Simulation summary

MgB4O7 (Cmcm) | HSE06 | calculated lowest direct bandgap 9.12 eV
Ba2NiRuTe6 (P2) | r2SCAN (remark: the magnetic order is undecided) | maximum local magnetic moment 0.19 Bohr magnetons | magnetisation μ$_{0M}$ 0.00 T | absolute spin polarisation at the Fermi level 1 % | energy change from FM to the most stable non-FM ordering 3 meV per magnetic atom